First-principles data

We ran PBE on LaCo4Ni (space group P-6m2, #187) and found that its total magnetic moment per atom is 1.0 μB/atom.